Simulation summary

| Compound | Space group | Functional | Absorption of a small sphere in water (400 to 700 nm) [μm²/μm³] | Absorption of a small sphere in water (700 to 1350 nm) [μm²/μm³] |
|---|---|---|---|---|
| Y2PtSb | Amm2 | r²SCAN+rVV10 | 12 | 6.6 |
| Ca4Mg3Ga | P4/mmm | DFT-r2SCAN | 33 | 6.8 |
| Sc6PtCu5 | Cmmm | DFT-r2SCAN | 28 | 8.1 |
| AgCu2SnTe4 | I-42m | r²SCAN+rVV10 | 11 | 11 |